amorphous In-Ga-Zn-O (In:Ga:Zn = 2:1:3), O atom (bonded to 1 In, 1 Ga and 2 Zn at 1.98 to 2.18 Å), pristine, quenched model 6
functional: DFT-r2SCAN
remark: such values missed their lab check; a learned potential made the glass
quadrupole coupling C_Q of ¹⁷O: 4.37 MHz
field-gradient asymmetry η: 0.43

PtSe$_2$ monolayer supported on a polar α-In$_2$Se$_3$-like Ga$_2$Se$_3$ monolayer, (1×1)/(1×1) heterostructure, polar layer lattice-matched by strain, upon switching its polarization from away from to toward PtSe$_2$
functional: rev-vdW-DF2
remark: not checked against measurements; sensitive to the choice of valence shells
change in energy: 1.98 meV/Å²

ordered inverse spinel zinc orthostannate (P4$_1$22, No. 91), boron-on-oxygen substitution, site 8d, coordination Zn ×2, Sn ×2, d$_{avg}$ = 2.11 Å
functional: DFT-r2SCAN
distance from the B atom to its nearest neighbour, O (charge +5): 1.39 Å
displacement of the B atom from the lattice site (charge +5): 1.97 Å
distance from the B atom to its nearest neighbour, O (charge +3): 1.37 Å
displacement of the B atom from the lattice site (charge +3): 2.61 Å

indium on the hafnium site near the interface of a-HfO$_2$ on a-InGaZn$_4$O$_7$, interface 1, depth 2.6 Å into a-HfO$_2$, 7 oxygen neighbors
functional: TASK
remark: one site in one model; shallow levels aren't counted; includes a wider rearrangement of the stack
stable charge with the Fermi level at the VBM of amorphous InGaZn4O7: 1 e
stable charge with the Fermi level at the CBM of amorphous InGaZn4O7: -1 e

wurtzite AlN (P63mc), Tc on Al's site, net spin 2 μB at charge +2 and 1 μB at charge +1
functional: DFT-r2SCAN
remark: such values missed their lab check
emission width at 0 K (electron capture at charge +2): 0.47 eV
emission width at 0 K (hole capture at charge +1): 0.47 eV

amorphous GaZnO_x (Ga/Zn = 1/5), O atom (bonded to 4 Zn; 3.24 Å from the defect) at an O vacancy holding two H (charge 0; as two H on metals; the missing O was bonded to 4 Zn; nearest metals Zn at 1.6 Å, Zn at 2.1 Å, Zn at 2.1 Å, Zn at 2.7 Å and Zn at 3.5 Å)
functional: DFT-r2SCAN
remark: not checked against measurements; a learned potential made the glass; includes a lasting rearrangement of the glass; with the core hole its sign may differ
initial-state O 1s binding-energy shift (relative to its element's mean in the defect-free film): 0.03 eV
initial-state O 1s binding-energy shift (relative to the same atom without the defect): 0.07 eV

Ti$_2$AlC (P6$_3$/mmc, No. 194), Mₙ₊₁AXₙ structure, (10$\bar{1}$0) plane sheared along [$\bar{1}$2$\bar{1}$0], remaining stresses relaxed to zero
functional: DFT-r2SCAN
strain energy (at 1.4% shear strain): 1.1 meV/atom
strain energy (at 3.5% shear strain): 6.8 meV/atom
strain energy (at 7% shear strain): 27.1 meV/atom
strain energy (at 10.5% shear strain): 60.0 meV/atom
strain energy (at 14% shear strain): 104.6 meV/atom
strain energy (at 17.5% shear strain): 158.6 meV/atom

anatase TiO$_2$(001) hydroxylated to 4.7 terminal OH groups/nm², N atom (bonded to 3 C; one of 2 alike) of intact adsorbed 1,3-dimethylimidazol-2-ylidene, at a coverage of 0.78/nm²
functional: PBEsol ΔSCF on r2SCAN+rVV10 geometries
remark: the real surface's full reconstruction is left out; at best metastable, as a reacted form is lower
core-level N 1s binding energy (from the vacuum level of the adsorbate-free surface, calibrated to one measured line): 406.46 eV

α-tin monoxide, hydrogen at an interstitial site, charge +1, C1 but nearly Cs symmetry, atom: the defect's H, with 1 O as neighbours
functional: DFT-r2SCAN
remark: the structure may be metastable in r2SCAN
single-atom (Einstein) wavenumber (stiffest axis, with all other atoms held): 3174 cm-1
single-atom (Einstein) wavenumber (middle axis, with all other atoms held): 1028 cm-1
single-atom (Einstein) wavenumber (softest axis, with all other atoms held): 783 cm-1

gas-phase reaction AlH3(thf) → AlH3 + THF, thf: tetrahydrofuran
functional: a collision-limit estimate on CCSD(T)//PBE0-D3(BJ)
remark: not checked against measurements
log10 of an upper bound on the high-pressure rate constant in s⁻¹ (200 °C): 5.1
log10 of an upper bound on the high-pressure rate constant in s⁻¹ (300 °C): 7.2
log10 of an upper bound on the high-pressure rate constant in s⁻¹ (400 °C): 8.6

Σ5 (310)[001] symmetric tilt coincidence-site-lattice boundary in CsCl-type IrAl with Ag occupying the Ir site, 1 solute atom per 0.85 nm²
functional: DFT-r2SCAN
remark: not checked against measurements
Rice-Wang change in the work of separation per solute atom (negative if embrittling) (solute at its most stable site on either fracture surface): -0.96 eV
change in the work of separation per area (solute at its most stable site on either fracture surface): -0.18 J/m²
free-surface segregation energy from a substitutional site in bulk IrAl (negative if bound) (solute at its most stable site on either fracture surface): -1.83 eV

O vacancy in the vicinity of the a-Al$_2$O$_3$/a-HfO$_2$ interface, interface 1, depth 5.5 Å into a-HfO$_2$, 3 hafnium neighbors
functional: TASK
remark: one site in one model; a metastable level in HSE06; not converged with the cell's size; the same calculation in HSE06 missed its lab check
transition level above valence band of amorphous HfO2 (+1/0): 3.79 eV

gaseous RuMeF, name: fluoro(methyl)ruthenium
functional: G0W0@ωB97X-D3(BJ)//ωB97X-D3(BJ)
remark: not checked against measurements
binding energy of occupied level 7 (counted from the highest, with levels of like energy grouped): 11.6 eV
binding energy of occupied level 8 (counted from the highest, with levels of like energy grouped): 12.4 eV
binding energy of occupied level 9 (counted from the highest, with levels of like energy grouped): 13.1 eV
binding energy of occupied level 10 (counted from the highest, with levels of like energy grouped): 13.9 eV
binding energy of occupied level 11 (counted from the highest, with levels of like energy grouped): 13.9 eV
binding energy of occupied level 12 (counted from the highest, with levels of like energy grouped): 14.4 eV

cobalt (Co) (Fm$\bar{3}$m, No. 225), isolated [111] wire in vacuum, 0.47 nm in diameter,, longitudinal transport at 300 K, 10 atoms per period
functional: r2SCAN on rescaled PBEsol geometries
remark: not checked against measurements; partly reconstructed from the ideal cut; a lower magnetic state may have been missed; the density wasn't fully converged
ballistic conductance: 2.46 G₀
ballistic conductance per cross-sectional area: 1.07 ×10¹⁵ S/m²
ratio to the bulk's ballistic conductance per area: 0.869
ratio to the bulk's conductivity (at the same constant relaxation time): 0.968
share of the ballistic conductance in the majority spin channel: 61 %

vapor-phase conversion of IrH(PF$_3$)$_3$ into IrH$_2$(NH$_2$)(PF$_3$)$_3$ via NH$_3$ oxidative addition
functional: PBE0-D3(BJ)//ωB97X-D3(BJ)
remark: the same calculation in ωB97M-V missed its lab check on activation energies; the saddle lies below the product; strong spin-orbit coupling is left out
activation enthalpy at 298 K (from separated reactants, singlet path): 79.7 kJ/mol

acetylacetone (enol) adsorbed on hydroxylated MgO(111), with 13.1 bridging OH per nm², undissociated, 1.09 molecules/nm²
functional: ωB97M-V//r2SCAN+rVV10
remark: not checked against measurements; at best metastable, as a reacted form is lower in r2SCAN+rVV10
adsorption energy (negative if bound): -0.64 eV

monoclinic hafnia (P2$_1$/c, No. 14), hydrogen at an interstitial site neighboring a niobium-on-hafnium substitution, charge +1, spin 1/2, about C1 symmetry, nucleus: Hf with 7 O at 2.04 to 2.24 Å, 3.38 Å from the atom with the most spin
functional: r2SCAN on HSE06 geometries
remark: hardly checked against measurements for such a metal; the isotropic part lacks core polarization
isotropic ¹⁷⁷Hf hyperfine coupling a: 18.7 MHz
axial ¹⁷⁷Hf hyperfine coupling b (A∥ = a + 2b): -0.46 MHz

surface step Pt(CH$_2$CHCH$_2$)* + O* → Pt(CH$_2$CHCH)* + OH* on the (111) face of platinum
functional: harmonic transition-state theory on r2SCAN+rVV10//rev-vdW-DF2
remark: the same calculation in rev-vdW-DF2 missed its lab check on barriers
log10 of the forward rate constant in s⁻¹ (200 °C, per site at unit coverages): -1.9
log10 of the forward rate constant in s⁻¹ (300 °C, per site at unit coverages): 0.7
log10 of the forward rate constant in s⁻¹ (400 °C, per site at unit coverages): 2.5
log10 of the backward rate constant in s⁻¹ (300 °C, per site at unit coverages): 2.6

O interstitial close to the Si(001)/HfO$_2$ interface, 7.1 Å into the amorphous HfO2 from interface 2, the lower (001) face of Si against HfO2, bonded to 2 Hf + 1 O at charge 0, bonded to 3 Hf at charge -2
functional: DFT-r2SCAN
remark: one site in one model; one charge is only metastable; includes a wider rearrangement of the stack; not converged with the cell's size; its depth differs with its charge; the same calculation in HSE06 missed its lab check
transition level above valence band of Si (0/-2): -1.45 eV

second intermediate in the aqueous cleavage of the Si-O bond of Si(OSiH3)3-OSiH3 (a cluster model of SiO2) by HF with HCl, 3 further explicit waters, etchant at 1 mol/L, its parts already together, associative path; at this point: adduct
functional: ωB97M-V/SMD//B3LYP-D4
Si-O Wiberg bond order (bond to the leaving group): 0.31
intrinsic atomic orbital charge on the central Si: 1.92 e
intrinsic atomic orbital charge on the leaving O: -0.83 e
Si-F Wiberg bond order (new bond): 0.52

the reaction Al(CH3)3* → Al(CH3)2* + CH3* on Al-terminated RuAl(100) precovered with 1.2 (EtCp) per nm², 1.61 nm² cell
functional: RPBE//rev-vdW-DF2
remark: the barrier may be too high, as the path starts above the reactants' lowest state; the saddle has no imaginary mode on a rigid slab; the layer rearranges into a higher form than its reference, and a lower one may exist; the search may have missed a lower arrangement of the layer; the clean surface's cell may differ in width
energy of the transition state less that on the clean surface, both relative to the gas: 0.25 eV

two-dimensional GeS monolayer with the SnS-type lattice, at -2% biaxial strain, in a form that is relaxed from a start with the two planes slid opposite ways, and the metals close together between the chalcogens, on the polar form's lattice
functional: r2SCAN+rVV10
remark: not checked against measurements; the gap closes away from the polar form, so it's sensitive to the k-mesh
energy relative to the polar form: 70.72 meV per 4-atom cell

α-cristobalite SiO2(101) with 4.9 single silanols per nm², reaction O-ZrI3* + NH3 → O-ZrI2(NH2)* + HI (co-reactant's ligand exchange; following O-H* + ZrI4 → O-ZrI3* + HI; the grafted Zr is bonded to one O and one OH of the surface), 1.63 nm² cell
functional: transition-state theory on r2SCAN+rVV10
remark: this method missed its lab check on barriers; the products lie above the transition state
log10 of the rate of crossing the barrier in s⁻¹ (from the gas at 1 Torr, per free site, 300 °C): -2.3
log10 of the rate of crossing the barrier in s⁻¹ (from the gas at 1 Torr, per free site, 400 °C): -1.7
log10 of the rate constant of crossing the barrier in s⁻¹ (from the adsorbed state, 100 °C): -8.2
log10 of the rate constant of crossing the barrier in s⁻¹ (from the adsorbed state, 200 °C): -3.8
log10 of the rate constant of crossing the barrier in s⁻¹ (from the adsorbed state, 300 °C): -0.9
log10 of the rate constant of crossing the barrier in s⁻¹ (from the adsorbed state, 400 °C): 1.1

elementary step SiH$_2$I$_2$* → SiH$_2$I* + I* on the Si termination of tetragonal MoSi$_2$(112) at 14.5 nm⁻² F precoverage, periodic surface cell of 1.24 square nanometres
functional: rev-vdW-DF2
remark: this method missed its lab check on clean surfaces' barriers; the layer has a lower arrangement that the search missed; the surface itself rearranges; the layer rearranges into a higher form than its reference, and a lower one may exist; may include a further rebuilding of the surface; only an estimate, as no saddle converged
energy of the transition state relative to the gas-phase reactant: 4.25 eV
energy of the transition state less that on the clean surface, both relative to the gas: 4.70 eV